First-principles data

Al4ZnMgO8 (I-4m2), Pb incorporated on the Al sublattice (Pb_Al), 1/8 substitution
functional: DFT (PBE)
remark: doubtful: it includes the strain energy of another functional's geometry
energy of substitution: 7.93 eV

hexagonal La2O3 (P-3m1), Gd incorporated on the La sublattice (Gd_La), 1/12 substitution
functional: DFT (PBE)
energy of substitution: 0.10 eV